At the MACE-MPA-0 (machine-learned potential) level, ordered Mo0.75W0.25O3 (P4) (remark: doubtful: the cell and its end members may not have kept one structure) shows an energy of mixing from WO3 and MoO3 in the P4/ncc structure of 5.275 meV/atom. At the HSE06 hybrid DFT level, ordered Mo0.5W0.5O3 (P4/n) (remark: doubtful: the cell and its end members may not have kept one structure) shows an energy of mixing from WO3 and MoO3 in the P4/ncc structure of 6.270 meV/atom.